First-principles data

Task: estimate the rev-vdW-DF2 result for h-BN in P63/mmc (+2% uniaxial strain along [1-100], other dimensions held).
Answer: energy relative to the unstrained cell 9.361 meV/atom and uniaxial stress, positive in tension 16.83 GPa

Task: estimate the PET-MAD-S 1.6+D3(BJ) (machine-learned potential) result for Na4AgF3Br2 in Immm, #71 (+2% uniaxial strain along [010]).
Answer: energy relative to the unstrained cell 1.236 meV/atom and uniaxial stress, positive in tension 1.074 GPa

Task: estimate the PET-OMAD-S (machine-learned potential) result for WGeSi in Cmcm, #63 (+1.6% uniaxial strain along [100]).
Answer: energy relative to the unstrained cell 4.312 meV/atom and uniaxial stress, positive in tension 6.014 GPa

Q: What does PET-OMat-S (machine-learned potential) give for MnFeGe2 in P6/mmm, #191 (+1% biaxial strain in the (0001) plane)?
A: The energy relative to the unstrained cell is 2.935 meV/atom and the mean in-plane stress, positive in tension is 3.160 GPa.

Task: estimate the DFT-r2SCAN result for wurtzite aluminum phosphide (-1% biaxial strain in the (0001) plane).
Answer: energy relative to the unstrained cell 2.711 meV/atom and mean in-plane stress, positive in tension -2.130 GPa

Task: estimate the MACE-MPA-0 (machine-learned potential) result for CaMnAsBi in I4/mmm, #139 (+4.5% biaxial strain in the (001) plane, other dimensions held).
Answer: energy relative to the unstrained cell 28.78 meV/atom and mean in-plane stress, positive in tension 3.635 GPa

Task: estimate the DFT-PBEsol result for Lu4ScGaAl2O12 in R3, #146 (+2.4% uniaxial strain along [1-100]).
Answer: energy relative to the unstrained cell 4.472 meV/atom and uniaxial stress, positive in tension 5.190 GPa

Task: estimate the DFT-PBE result for zinc-blende gallium arsenide in F-43m, #216 (-3% uniaxial strain along [001], other dimensions held).
Answer: energy relative to the unstrained cell 7.006 meV/atom and uniaxial stress, positive in tension -3.126 GPa

Q: What does PET-MAD-S 1.6 (machine-learned potential) give for Ga5AlAs6 in R3, #146 (+1.2% biaxial strain in the (0001) plane)?
A: The energy relative to the unstrained cell is 3.047 meV/atom and the mean in-plane stress, positive in tension is 1.769 GPa.

Task: estimate the PET-OMat-S (machine-learned potential) result for Mg2CdZn3O6 in Pmmm, #47 (+1.6% biaxial strain in the (001) plane).
Answer: energy relative to the unstrained cell 4.784 meV/atom and mean in-plane stress, positive in tension 4.407 GPa

Q: What does DFT-PBE give for GeSi2O6 in C2, #5 (-0.75% biaxial strain in the (100) plane)?
A: The energy relative to the unstrained cell is 0.539 meV/atom and the mean in-plane stress, positive in tension is -0.656 GPa.

Q: What does DFT-PBEsol give for Pb3ZrTi2O9 in P4mm (-2% biaxial strain in the (001) plane)?
A: The energy relative to the unstrained cell is 4.588 meV/atom and the mean in-plane stress, positive in tension is -2.566 GPa.

Q: What does DFT-PBE give for eta2-AlCu in C2/m (+2.4% biaxial strain in the (100) plane) (remark: doubtful)?
A: The energy relative to the unstrained cell is 10.67 meV/atom.

Task: estimate the SevenNet-0 (machine-learned potential) result for Co3NiSi8 in C2/m (+0.5% biaxial strain in the (001) plane).
Answer: energy relative to the unstrained cell 0.109 meV/atom and mean in-plane stress, positive in tension 0.310 GPa

Task: estimate the rigid-ion Morse (force field) result for nickel oxide in Fm-3m, #225 (-2.4% biaxial strain in the (001) plane).
Answer: energy relative to the unstrained cell 14.31 meV/atom and mean in-plane stress, positive in tension -11.11 GPa

Q: What does MACE-MPA-0 (machine-learned potential) give for an ultrathin sheet of WSeTe (-1% uniaxial strain in its plane, at right angles to a shortest lattice vector)?
A: The energy relative to the unstrained cell is 1.084 meV/atom and the uniaxial stress, positive in tension is -1.015 N/m.

Q: What does PBE+D3(BJ) give for MgSn7O8 in I4mm, #107 (+3.6% shear strain between [100] and [001])?
A: The energy relative to the unstrained cell is 1.269 meV/atom and the shear stress is 0.638 GPa.

Q: What does DFT-PBEsol give for Hf2ZrGeSi2N8 in C2 (+1% uniaxial strain along [010])?
A: The energy relative to the unstrained cell is 0.624 meV/atom and the uniaxial stress, positive in tension is 1.755 GPa.

Q: What does PET-OMat-S (machine-learned potential) give for SbFeNi2O6 in R3, #146 (+1% biaxial strain in the (0001) plane)?
A: The energy relative to the unstrained cell is 2.254 meV/atom and the mean in-plane stress, positive in tension is 3.299 GPa.

Q: What does GFN1-xTB (tight binding) give for MnP-type nickel monosilicide in Pnma, #62 (-1% uniaxial strain along [010]) (remark: doubtful: it relaxed to a cell whose proportions differ from the given one's by over 8%)?
A: The energy relative to the unstrained cell is 0.137 meV/atom and the uniaxial stress, positive in tension is -0.654 GPa.

Q: What does EAM (force field) give for CoPt3Cu2 in P3m1 (-3% biaxial strain in the (11-20) plane)?
A: The energy relative to the unstrained cell is 19.95 meV/atom and the mean in-plane stress, positive in tension is -8.114 GPa.

Task: estimate the PBE+D3(BJ) result for BiVC2 in P63mc, #186 (-1.2% biaxial strain in the (0001) plane).
Answer: energy relative to the unstrained cell 4.435 meV/atom and mean in-plane stress, positive in tension -3.587 GPa

Task: estimate the DFT-PBE result for Au7Cu3 in C2 (-3% biaxial strain in the (100) plane) (remark: doubtful).
Answer: energy relative to the unstrained cell 8.669 meV/atom

Task: estimate the PET-OMat-S (machine-learned potential) result for MnCoNi2 in Pmmm, #47 (+1.5% biaxial strain in the (010) plane).
Answer: energy relative to the unstrained cell 2.394 meV/atom and mean in-plane stress, positive in tension 2.128 GPa

Q: What does DFT-r2SCAN give for CdZn3S2Se2 in R3m (+2.4% biaxial strain in the (11-20) plane, other dimensions held)?
A: The energy relative to the unstrained cell is 12.07 meV/atom and the mean in-plane stress, positive in tension is 3.394 GPa.

Q: What does rigid-ion Morse (force field) give for rutile germanium dioxide (+0.75% uniaxial strain along [110])?
A: The energy relative to the unstrained cell is 0.702 meV/atom and the uniaxial stress, positive in tension is 3.167 GPa.

Task: estimate the PET-MAD-S 1.6 (machine-learned potential) result for Sc2InAlN4 in R3m, #160 (+1% biaxial strain in the (0001) plane).
Answer: energy relative to the unstrained cell 3.367 meV/atom and mean in-plane stress, positive in tension 4.917 GPa

Task: estimate the MACE-MPA-0 (machine-learned potential) result for Ga5AlP6 in P3m1, #156 (-1% uniaxial strain along [1-100]).
Answer: energy relative to the unstrained cell 0.728 meV/atom and uniaxial stress, positive in tension -1.104 GPa

Q: What does DFT-PBEsol give for TiNbAlC in P-3m1, #164 (+1.2% uniaxial strain along [1-100])?
A: The energy relative to the unstrained cell is 1.757 meV/atom and the uniaxial stress, positive in tension is 3.396 GPa.

Task: estimate the PBE+D3 result for Zn3In2S6 in P3m1, #156 (+1.2% biaxial strain in the (0001) plane).
Answer: energy relative to the unstrained cell 2.227 meV/atom and mean in-plane stress, positive in tension 1.371 GPa

Q: What does PET-MAD-S 1.6 (machine-learned potential) give for silica in Pna21, #33 (+3% biaxial strain in the (001) plane, other dimensions held)?
A: The energy relative to the unstrained cell is 4.109 meV/atom and the mean in-plane stress, positive in tension is 1.449 GPa.

Q: What does RPBE+SOC give for lanthanum yttrium oxide in P-3m1, #164 (+1.2% biaxial strain in the (0001) plane)?
A: The energy relative to the unstrained cell is 2.954 meV/atom and the mean in-plane stress, positive in tension is 2.489 GPa.